DFT results

The band of the C-C stretch of CH2 bonded to C and Ru (mixed with the C-C stretch of CH3 bonded to C; the lower in wavenumber of 2 such; one mode per cell) at the reacting site after the step Ru(dmbd)(CO)3 → Ru(dmbd)(CO)2* + CO (dmbd = 2,3-dimethylbutadiene) on OH-terminated α-Al2O3(0001) with 15.3 bridging OH nm⁻² (supercell cross-section 1.4 nm²) was studied in r2SCAN+rVV10 (remark: not checked against measurements; the product may have lower forms), where its infrared band strength per cell for out-of-plane polarisation equals 4.3 km/mol.
A Mg-for-Al substitution paired with a Mg-for-Al substitution in 2H-AlN (charge +1, spin 3/2, about C1 symmetry, nucleus: Al with 4 N at 1.86 to 1.91 Å, 3.74 Å from the atom with the most spin) was studied in HSE06 (remark: the isotropic part lacks core polarization), where its smallest-magnitude principal value of the ²⁷Al hyperfine tensor equals -9.38 MHz, its principal ²⁷Al hyperfine coupling of second-largest magnitude equals -11.1 MHz and its principal ²⁷Al hyperfine coupling of largest magnitude equals -11.4 MHz.
Within HSE06-D3(BJ)//r2SCAN+rVV10, the reaction Si(CF3COO)2* + CF3COOH(g) → Si(CF3COO)3* + H* (on O) at a top Si atom (originally bonded to 4 O) on amorphous SiO2 with a free OH coverage of 1.4 per nm² (1.45 nm^2 surface supercell) (remark: not checked against measurements; a state may be metastable; another Si also takes a fifth neighbour, which the equation doesn't show; one patch of a glass that a learned potential made; the site is in a strained three-membered ring; the surface is metastable, as it has a lower form) is found to have a reaction energy of the ligand's uptake of -0.25 eV.
the gas-phase reaction Ru(EtCp)(dmpd) + Si(NH2)4 → Ru(EtCp)(NH2) + Si(NH2)3(CH(C(CH2)(CH3))2) (second reactant: a molecular model of an amino group; surface modeled: silicon nitride; dmpd: 2,4-dimethylpentadienyl) was studied in r2SCAN-D4//ωB97X-D3(BJ) (remark: not checked against measurements; another of the model's groups binds in the highest saddle, which may lie too low), where its enthalpy change at 298 K from the separated reactants to the singlet activated complex of step 1 of 2 equals 212.8 kJ/mol.